Calculated properties

LiNd<sub>3</sub>CuTiS<sub>4</sub>O<sub>28</sub>Te<sub>4</sub> (space group P1) by r2SCAN+U -> density 4.68 g/cm³